Simulation summary

When TbHg(111) (Pm-3m) grown on Ni2In3(10-10) (P-3m1) is calculated with r2SCAN+rVV10, the work of separation is 2.79 J/m², the shortest distance across is 2.71 Å and the contact potential is -1.56 eV. We ran r2SCAN+rVV10 on Hf2S(0001) (P6_3/mmc) grown on CaHI(001) (P4/nmm) (remark: this method failed a lab check: work of separation) and found that its work of separation is 0.559 J/m². When Sr2ZnN2(001) (I4/mmm) grown on SrTiO3(100) (Pm-3m) is calculated with r2SCAN+rVV10, the work of separation is 3.39 J/m², the shortest distance across is 2.03 Å and the interface dipole is -3.67 eV. We ran r2SCAN+rVV10 on TiN(100) (Fm-3m) grown on SrHBr(001) (P4/nmm) (remark: this method failed a lab check: work of separation) and found that its work of separation is 0.404 J/m². We ran r2SCAN+rVV10 on ScGe(111) (Cmcm) grown on Hf2Si(101) (I4/mcm) and found that its work of separation is 3.41 J/m², its shortest distance across is 2.58 Å and its contact potential is 0.720 eV. We ran r2SCAN+rVV10 on GeTe(110) (Fm-3m) grown on BaTiO3(100) (P4mm) and found that its work of separation is 0.724 J/m², its shortest distance across is 1.90 Å and its interface dipole is 0.443 eV. When Pnnm OsAs2(010) on P-4m2 Si3Ge(210) [diamond structure (310)] is calculated with r2SCAN+rVV10, the work of separation is 1.94 J/m², the shortest distance across is 2.38 Å and the interface dipole is -0.158 eV. When Cr3C2(001) (Pnma) grown on CdS(110) (F-43m) is calculated with r2SCAN+rVV10 (remark: this method failed a lab check: work of separation), the work of separation is 2.12 J/m². We ran r2SCAN+rVV10 on In(101) deposited on Hf-terminated SrHfO3(010) (orthorhombic perovskite type) (remark: this method failed a lab check: a work of adhesion's change between two substrates) and found that its work of separation is 0.710 J/m², its work of adhesion (at most twice the metal's surface energy) is 0.706 J/m² and its contact angle is 68.5 degrees. We ran r2SCAN+rVV10 on Na(100) (Im-3m) grown on CrO2(100) (P4_2/mnm), lattice match 2 and found that its work of separation is 2.82 J/m², its shortest distance across is 2.19 Å and its contact potential is -3.79 eV. We ran r2SCAN+rVV10 on GaAs(100) (F-43m) grown on Ca2ZnN2(001) (I4/mmm) and found that its work of separation is 1.14 J/m², its shortest distance across is 1.92 Å and its interface dipole is 2.91 eV. We ran r2SCAN+rVV10 on P42/mnm TiO2(100) on Fm-3m KBr(100) and found that its work of separation is 0.361 J/m², its shortest distance across is 2.64 Å and its interface dipole is 0.913 eV.